Simulation summary

| crystal | symmetry | functional | remark | magnetic moment [μB per atom] |
|---|---|---|---|---|
| SrIrIn2 | Cmcm | r2SCAN meta-GGA | - | 0.00 |
| AuPb4 | Ccce | r2SCAN meta-GGA | - | 0.00 |
| LiYGa4 | P-6m2 | r2SCAN+rVV10 | - | 0.00 |
| Zr5AlPb3 | P63/mcm | r2SCAN meta-GGA | - | 0.00 |
| Tb4As3Se | I4/mmm | r2SCAN+rVV10 | 4f moments left out | 0.00 |
| Ho2CoC | Immm | r2SCAN meta-GGA | 4f moments left out | 0.00 |
| K2PtIn | R3m | r2SCAN meta-GGA | - | 0.00 |
| SnPOF7 | Pbca | r2SCAN+rVV10 | - | 0.00 |
| Lu8Y7FeO16(O2)8 | Cm | r2SCAN meta-GGA | the magnetic order is undecided | 0.10 |
| Ra2Nb2O7 | Cmcm | HSE06 hybrid DFT | - | 0.00 |
| Y(SeO3)F | P21/c | r2SCAN+rVV10 | - | 0.00 |
| Be26PdSe27 | F-43m | r2SCAN meta-GGA | the magnetic order is undecided | 0.04 |